Computed values

1. Cr₂YSr₃O₈ (P1, #1): r2SCAN+U stiffness matrix element C11 235 GPa, stiffness matrix element C12 81.2 GPa, stiffness matrix element C13 94.2 GPa, stiffness matrix element C22 231 GPa, stiffness matrix element C23 87.2 GPa, stiffness matrix element C33 273 GPa
2. AlPtPdNb (P4mm, #99): r2SCAN meta-GGA stiffness matrix element C11 299 GPa, stiffness matrix element C12 138 GPa, stiffness matrix element C13 179 GPa, stiffness matrix element C33 278 GPa, stiffness matrix element C44 124 GPa, stiffness matrix element C66 67.7 GPa
3. ZrCu₄Te₄ (I4̄2m, #121): r2SCAN+rVV10 stiffness matrix element C11 87.0 GPa, stiffness matrix element C12 42.3 GPa, stiffness matrix element C13 45.9 GPa, stiffness matrix element C33 97.1 GPa, stiffness matrix element C44 32.5 GPa, stiffness matrix element C66 39.6 GPa
4. La3CI5 (P-1): r2SCAN+rVV10 stiffness matrix element C44 12.2 GPa, stiffness matrix element C55 11.7 GPa, stiffness matrix element C66 10.2 GPa, stiffness matrix element C14 1.6 GPa, stiffness matrix element C15 2.6 GPa, stiffness matrix element C16 -0.6 GPa
5. WOCl₄ (tungsten oxytetrachloride) (I4, #79): r2SCAN+rVV10 stiffness matrix element C16 1.6 GPa
6. Gd2RuB6 (Pbam): r2SCAN meta-GGA stiffness matrix element C11 408 GPa, stiffness matrix element C12 55.6 GPa, stiffness matrix element C13 118 GPa, stiffness matrix element C22 463 GPa, stiffness matrix element C23 91.4 GPa, stiffness matrix element C33 388 GPa
7. NiCu4Zn4 (I4/mmm): r2SCAN meta-GGA stiffness matrix element C11 230 GPa, stiffness matrix element C12 62.6 GPa, stiffness matrix element C13 119 GPa, stiffness matrix element C33 175 GPa, stiffness matrix element C44 73.1 GPa, stiffness matrix element C66 15.8 GPa
8. Ga₂ZnMg₂ (Amm2, #38): r2SCAN meta-GGA stiffness matrix element C11 74.3 GPa, stiffness matrix element C12 28.5 GPa, stiffness matrix element C13 46.6 GPa, stiffness matrix element C22 133 GPa, stiffness matrix element C23 40.8 GPa, stiffness matrix element C33 104 GPa
9. Ba₂C₄O₄N₄ (P1̄, #2): r2SCAN meta-GGA stiffness matrix element C45 4.1 GPa, stiffness matrix element C46 -5.4 GPa, stiffness matrix element C56 -5.0 GPa
10. ordered AgCd₀.₅Zn₁.₅GaS₄ (P1, #1): r2SCAN meta-GGA stiffness matrix element C44 24.8 GPa, stiffness matrix element C55 22.9 GPa, stiffness matrix element C66 20.9 GPa, stiffness matrix element C14 0.0 GPa, stiffness matrix element C15 0.2 GPa, stiffness matrix element C16 0.9 GPa
11. InPd₆Ba₂Ge (C2/m, #12): r2SCAN meta-GGA stiffness matrix element C11 110 GPa, stiffness matrix element C12 60.2 GPa, stiffness matrix element C13 57.5 GPa, stiffness matrix element C22 107 GPa, stiffness matrix element C23 55.5 GPa, stiffness matrix element C33 106 GPa
12. ZrY (Pbcm, #57): r2SCAN meta-GGA stiffness matrix element C11 57.4 GPa, stiffness matrix element C12 39.5 GPa, stiffness matrix element C13 41.5 GPa, stiffness matrix element C22 105 GPa, stiffness matrix element C23 36.8 GPa, stiffness matrix element C33 112 GPa
13. GaSrGe (P3m1, #156): r2SCAN meta-GGA stiffness matrix element C11 123 GPa, stiffness matrix element C12 29.5 GPa, stiffness matrix element C13 23.7 GPa, stiffness matrix element C33 69.5 GPa, stiffness matrix element C44 38.1 GPa, stiffness matrix element C14 -8.9 GPa
14. Sc2Mn2Si2C (C2/m): r2SCAN meta-GGA stiffness matrix element C44 122 GPa, stiffness matrix element C55 84.7 GPa, stiffness matrix element C66 88.8 GPa, stiffness matrix element C15 24.4 GPa, stiffness matrix element C25 -0.2 GPa, stiffness matrix element C35 2.5 GPa
15. Bi₃Te₄O₁₀Cl₅ (C2/m, #12): r2SCAN+rVV10 stiffness matrix element C46 -10.1 GPa
16. CuAg₃F₇ (Cm, #8): r2SCAN meta-GGA stiffness matrix element C44 15.3 GPa, stiffness matrix element C55 22.3 GPa, stiffness matrix element C66 14.4 GPa, stiffness matrix element C15 -1.6 GPa, stiffness matrix element C25 -16.2 GPa, stiffness matrix element C35 -16.4 GPa